Calculated properties

With BEEF-vdW on rev-vdW-DF2 geometries, we obtain for an ordered monolayer of the phosphonic acid C8H19O3P (R-PO(OH)2 → RPO3H* + ½ H2, R = octyl) on bare Ti(0001) (4.49 molecules per nm², 1 per cell) (remark: not checked against measurements; r2SCAN+rVV10's magnetism here may be an artefact; without spin, though the layer may be magnetic) a grafting energy per molecule from the vapour onto the ungrafted surface (favourable when negative) of -3.84 eV. With r2SCAN+rVV10 on rev-vdW-DF2 geometries, we obtain for an ordered monolayer of the sulfonic acid C4H10O3S (R-SO3H → RSO3* + H*, R = butyl, H* on a surface anion) on bare MgO(100) (4.55 molecules per nm², 2 per cell) (remark: not checked against measurements) a grafting energy per molecule from the vapour onto the ungrafted surface (favourable when negative) of -2.47 eV. With r2SCAN+rVV10 on rev-vdW-DF2 geometries, we obtain for an ordered monolayer of the amine C8H19N (R-NH2 → RNH2*, R = octyl) on bare Cu(110) substrate (5.58 molecules per nm², 1 per cell) (remark: not checked against measurements; a thicker slab binds a little more weakly) a grafting energy per molecule from the vapour onto the ungrafted surface (favourable when negative) of -1.45 eV. Calculations on an ordered monolayer of the amine C6H7N (R-NH2 → RNH2*, R = phenyl) on bare RuO2(110) surface (5.1 molecules per nm², 2 per cell) with optB88-vdW on rev-vdW-DF2 geometries (remark: not checked against measurements; r2SCAN+rVV10's magnetism here may be an artefact; without spin, though the layer may be magnetic) yield a grafting energy per molecule from the vapour onto the ungrafted surface (favourable when negative) of -1.65 eV. Calculations on an ordered monolayer of C6H6O (R-OH → RO* + ½ H2, R = phenyl) on bare Pt(111) substrate (5 molecules per nm², 2 per cell) with optB88-vdW on rev-vdW-DF2 geometries (remark: not checked against measurements) yield a grafting energy per molecule from the vapour onto the ungrafted surface (favourable when negative) of -0.18 eV. With BEEF-vdW on rev-vdW-DF2 geometries, we obtain for an ordered monolayer of the thiol C18H38S (R-SH → RS* + H*, R = octadecyl, H* on a surface anion) on bare rutile GeO2(110) (4.2 molecules per nm², 3 per cell) (remark: not checked against measurements; sensitive to the slab's thickness; not every molecule is bonded to the surface; protons moved, so the layer isn't quite the equation's product) a grafting energy per molecule from the vapour onto the ungrafted surface (favourable when negative) of -1.97 eV. With BEEF-vdW on rev-vdW-DF2 geometries, we obtain for an ordered monolayer of the thiol C8H18S (R-SH → RS* + ½ H2, R = octyl) on bare Pd(111) (5.09 molecules per nm², 1 per cell) (remark: not checked against measurements; r2SCAN+rVV10's magnetism here may be an artefact) a grafting energy per molecule from the vapour onto the ungrafted surface (favourable when negative) of -1.33 eV and a work function of the bare surface of 5.48 eV. Calculations on an ordered monolayer of the amine C10H6F17N (R-NH2 → RNH2*, R = 1H,1H,2H,2H-perfluorodecyl) on bare CoSi2(111), ending in a Si-Co-Si trilayer (2.34 molecules per nm², 2 per cell) with r2SCAN+rVV10 on rev-vdW-DF2 geometries (remark: not checked against measurements) yield a grafting energy per molecule from the vapour onto the ungrafted surface (favourable when negative) of -1.99 eV and a work function of the bare surface of 5.34 eV.